DFT results

Q: What does PBEsol give for an isolated sheet of Hf₂ZrTi₂S₁₀ (εyy = +1%, other strain components zero, y in-plane and ⊥ shortest lattice vector)?
A: The E_vac − E_CBM is 5.55 eV.